Computed values

crystal	symmetry	system	experimental value	method	remark	result
RbMgAs	P4/nmm	on the lattice of RbMgSb	-	TASK	-	calculated min. direct gap 2.778 eV
Lu2S3	R-3m	(0001) plane strained biaxially by +1%	unstrained Lu2S3 (corundum, R-3c): band gap 3.18 eV	r²SCAN+D3(BJ)	-	calculated bandgap energy 2.52 eV
InBiSe2	C2/c	-	-	DFT (PBEsol)	-	atomic volume 27.8 Å^3/atom
Zr5BSn3	P63/mcm	+0.5% uniaxial strain along [1-100]	-	r2SCAN meta-GGA	-	atomic volume 20.6 Å^3/atom
CCl2F2	Fdd2	-	-	rev-vdW-DF2	-	conduction-band effective mass 2.74 m_0
Fe5Al6	Immm	-	-	DFT (PBEsol)	-	calculated bandgap energy 0.00 eV
Na2TeCl4Br2	I4/mmm	-	-	DFT (PBEsol)	-	lowest zone-centre optic mode frequency (negative when imaginary) -89.39 cm^-1; direction-averaged optical dielectric constant 3.908; directionally averaged long-wavelength refractive index 1.977; birefringence n_∥ − n_⊥ relative to the optic axis 0.134
Zr2W2N3	C2/m	+1.6% uniaxial strain along [100]	-	PET-OMat-S (machine-learned potential)	-	atomic volume 12.6 Å^3/atom
CoAuSn	I4/mmm	at 6 GPa	-	DFT (PBEsol)	-	atomic volume 16.1 Å^3/atom
Ba2FeTaO6	Fm-3m	parallel spins	-	DFT (PBEsol)	-	net magnetic moment μ 0.50 Bohr magnetons per atom
SrCuIn3	I4mm	-	-	SevenNet-0 (machine-learned potential)	without LO-TO splitting	highest-frequency Γ mode without LO–TO splitting 168 cm^-1
Ba2Pt4GeSb3	P-4m2	(110) plane strained biaxially by +1.6%	-	DFT (PBEsol)	-	E_strain 4.239 meV per atom; ⟨σ_∥⟩ (tension positive) 1.838 GPa